Task: estimate the SevenNet-0 (machine-learned potential) result for Hf5Si4 in P63/mcm.
Answer: bulk modulus 134 GPa

Task: estimate the PBEsol result for Pt₂LaSrAs₂ in P3̄m1.
Answer: bulk modulus 93 GPa

Task: estimate the AM05 result for Li₂KAs in Pmmn.
Answer: bulk modulus 20 GPa

Task: estimate the MACE-MPA-0 (machine-learned potential) result for Fe10Si in C2/m.
Answer: bulk modulus 197 GPa

Task: estimate the r2SCAN result for Zn₂Rh₃Ba in P6/mmm.
Answer: bulk modulus 118 GPa

Q: What does PBEsol give for PbTi₈Si₃N₄ in R3̄m?
A: The bulk modulus is 172 GPa.

Q: What does PBEsol give for HfZr3S6 in C2/m?
A: The bulk modulus is 87 GPa.

Q: What does optB88-vdW give for lead metaantimonate (PbSb₂O₆) in P3̄1m?
A: The bulk modulus is 94 GPa.

Task: estimate the SevenNet-0+D3(BJ) (machine-learned potential) result for CsRb3Li4Si2O8 in P1.
Answer: bulk modulus 49 GPa

Task: estimate the MACE-MPA-0 (machine-learned potential) result for Zn₂Ni₉Co₃Ru₂ in Fmm2.
Answer: bulk modulus 192 GPa

Task: estimate the MACE-MPA-0 (machine-learned potential) result for WMo2Cr in F-43m.
Answer: bulk modulus 327 GPa

Task: estimate the PBEsol result for WZr₄Ge₃ in I4/mcm.
Answer: bulk modulus 157 GPa

Task: estimate the PBEsol result for MoW₅Nb₄ in P4/mmm.
Answer: bulk modulus 261 GPa

Task: estimate the PET-OMat-S (machine-learned potential) result for Ni₄PdSc in F4̄3m.
Answer: bulk modulus 159 GPa

Q: What does PET-MAD-S 1.6 (machine-learned potential) give for CdPdY in P6̄2m?
A: The bulk modulus is 78 GPa.

Task: estimate the MACE-MPA-0 (machine-learned potential) result for NiCo₄ in C2/m.
Answer: bulk modulus 211 GPa